{"formula": "amorphous In-Ga-Zn oxide (In:Ga:Zn = 2:2:1)", "case": "In atom (bonded to 5 O at 2.09 to 2.27 Å), defect-free, quenched sample 6", "xc": "HSE06 on r2SCAN geometries", "remark": "such values missed their lab check, which had only other elements; a learned potential made the glass", "¹¹⁵In quadrupolar coupling constant C_Q [MHz]": 180}
{"formula": "glassy InGaZnO4", "case": "In atom (bonded to 6 O; 3.74 Å from the defect) at an O vacancy (charge +2; the missing O was bonded to 1 In, 1 Ga and 2 Zn; nearest metals Zn at 2.2 Å, Zn at 2.4 Å, In at 2.4 Å, Ga at 3.0 Å and In at 3.6 Å)", "xc": "LAK on r2SCAN geometries", "remark": "such values missed their lab check, which had only other elements; a learned potential made the glass; includes a lasting rearrangement of the glass; the sign means little, as η is near 1", "¹¹⁵In quadrupolar coupling constant C_Q [MHz]": 155}